Simulation summary

When Li2MgHgF6 (R3) (+3% uniaxial strain along [0001]) is calculated with HSE06+BSE, the binding energy of the first direct exciton is 1.464 eV, the lowest optically allowed excitonic transition energy is 3.635 eV and the BSE refractive index at 589 nm is 1.633.